DFT results

| compound | space group | case | theory | ⁷³Ge quadrupolar coupling constant [MHz] | Voronoi atomic spin population ρ [electrons] |
|---|---|---|---|---|---|
| rutile germanium dioxide | P4<sub>2</sub>/mnm | As<sub>Ge</sub>-V<sub>Ge</sub>, charge -2, spin 1/2, about C1 symmetry, nucleus: Ge with 6 O at 1.74 to 1.97 Å, 1.91 Å from the atom with the most spin | PBEsol on HSE06 geometries | 29.7 | -0.007 |